Calculated properties

Ba3Ta4O12 (Im-3m), Bi substituting for Ta, 1 in 8
functional: r2SCAN+SOC
remark: doubtful: it includes the strain energy of another functional's geometry
substitution energy: 5.9 eV

CuPt5Co4 (P4/mmm, no. 123)
functional: MACE-MPA-0 (machine-learned potential)
shear modulus (Hill average): 100.0 GPa
Young's modulus (Hill average): 261.2 GPa
elastic constant C11: 404.5 GPa
elastic constant C12: 107.8 GPa
elastic constant C13: 178.2 GPa
elastic constant C33: 290.5 GPa

D0c AlPt3, Ta_Al defect, 1 in 8
functional: r2SCAN+SOC
density of states within about 0.4 eV of the Fermi level: 0.487 states/eV per atom

Al3Ga2In2N7 (R3m, no. 160), neutral V_N defect (site 4 of 7), 42-atom cell, from the pure elements
functional: r2SCAN+rVV10
defect formation energy: 2.1 eV

YZrAs (I4/mmm), neutral Zr vacancy, 30-atom cell, from the pure elements
functional: HSE06
remark: doubtful: it includes the strain energy of another functional's geometry
defect formation energy: 0.5 eV

SrBiAsS6 (P312)
functional: PET-OMAD-S (machine-learned potential)
volume: 25 Å³/atom

Ga3AgBa (I4mm, no. 107)
functional: PBEsol
bulk modulus: 57 GPa

AgBaTeF (P4/nmm, no. 129), Cd_Ag defect, 25% Cd
functional: r2SCAN+D3(BJ)
remark: doubtful: the moment doesn't fit the electron count, so bands are partly filled on this k-mesh
net spin moment of the cell: 0.824 μB
largest spin moment on one atom: 0.231 μB

Cu5Ni4(100) surface (I4/mmm, no. 139), 11.2 Å film
functional: HSE06
remark: doubtful
work function: 4.3 eV

In6PAs5 (R3, no. 146)
functional: PBEsol
energy of formation: -0.2 eV/atom

NbLa2O5 (I4/m, no. 87), Ta_Nb defect, 1 in 4
functional: r2SCAN+rVV10
substitution energy: -0.5 eV

MgBaO2 (P4/nmm, no. 129), H_O defect (6-fold site), 1 in 16
functional: vdW-DF2
remark: doubtful
net spin moment of the cell: 0.003 μB
largest spin moment on one atom: 0.000 μB

Ga3RhSr(100) surface (I4mm, no. 107), 10.8 Å film
functional: WC
remark: doubtful: it includes the strain energy of another functional's geometry
surface energy: 1.0 J/m2

AuLuBaTe3 (Cmcm, no. 63)
functional: r2SCAN
hole mass (harmonic mean over directions): 0.313 m_e
highest zone-centre vibration of the computed cell: 137.6 cm⁻¹

MnZr10Sb5 (C2, no. 5), neutral V_Sb defect (next to 10 Zr), 32-atom cell, from the pure elements
functional: r2SCAN+rVV10
remark: doubtful: it includes the strain energy of another functional's geometry
defect formation energy: 4.6 eV

CuAuPt2 (P63/mmc, no. 194), Zn_Cu defect, 25% Zn
functional: r2SCAN
lattice constant a: 2.782 Å
lattice constant c: 18.04 Å
mean distance from the doped site to its 12 nearest neighbours: 2.693 Å
change in volume per atom: 0.627 %

Al3Zn9Mo2 (P-3m1, no. 164), neutral Al_Mo defect, 42-atom cell
functional: PBEsol
density of states within about 0.4 eV of the Fermi level: 0.261 states/eV per atom

LaIrAl6 (P4/mmm), Ba substituting for La, 1 in 4
functional: HISS
density of states within about 0.4 eV of the Fermi level: 0.260 states/eV per atom

Hf10MoGe5 (Amm2), far pair
functional: SevenNet-0 (machine-learned potential)
interaction energy of the pair (negative for attraction): 0.207 eV

iron(III) oxide (Fe2O3) (R-3c, no. 167), Te_Fe defect, 1 in 16
functional: PBEsol
density of states within about 0.4 eV of the Fermi level: 0.722 states/eV per atom
spin polarisation near the Fermi level: -41.18 %
net spin moment of the cell: 35.21 μB
largest spin moment on one atom: 3.414 μB

IrNi (R-3m), Au substituting for Ni, 1 in 16
functional: r2SCAN+rVV10
substitution energy: 0.9 eV

Hf2ScB6 (P-31m, no. 162)
functional: r2SCAN
lattice constant a: 5.434 Å
lattice constant c: 3.486 Å

VFeF6 (R-3), Ni substituting for Fe, 1 in 4
functional: r2SCAN
net spin moment of the cell: 10 μB
largest spin moment on one atom: 4.095 μB

Ga2In5As2Sb5 (R3m, no. 160), neutral V_Sb defect (site 1 of 5), 42-atom cell, from the pure elements
functional: HSE06
remark: doubtful: it includes the strain energy of another functional's geometry
defect formation energy: 2.3 eV

KLi2Sb (Pmmn), (100) surface, 14.2 Å film
functional: HSE06
surface energy: 0.5 J/m2

Ga7CdMg (Imm2, no. 44)
functional: HSE06
density of states within about 0.4 eV of the Fermi level: 0.330 states/eV per atom
energy of mixing from MgCd8 and MgGa8 in the I4/mmm structure: 11.34 meV/atom

β-Mn-type Al2Mo3C, P_C defect, 1 in 4
functional: PBEsol
density of states within about 0.4 eV of the Fermi level: 0.670 states/eV per atom

Zn3Rh2MgSi2 (P3m1, no. 156), Ge_Si defect (site 1 of 2), 1 in 8
functional: PBEsol
substitution energy: 0.5 eV

V5P3 (P63/mcm, no. 193), neutral P_V defect (8-fold site), 32-atom cell
functional: HSE06
density of states within about 0.4 eV of the Fermi level: 0.550 states/eV per atom

Nb2WMoSe8 (P3m1), V substituting for Nb (site 1 of 2), 1 in 8
functional: rVV10
density of states within about 0.4 eV of the Fermi level: 0.357 states/eV per atom
spin polarisation near the Fermi level: -3.88 %
largest spin moment on one atom: 1.234 μB

Rh3BSn(100) surface (I4/mcm, no. 140), 5.7 Å film
functional: PBEsol
theoretical band gap: 0.0 eV

Al2Nb4CN (P-3m1, no. 164), Ti_Nb defect (next to 3 C), 1 in 16
functional: PET-OMAD-S (machine-learned potential)
substitution energy: -0.6 eV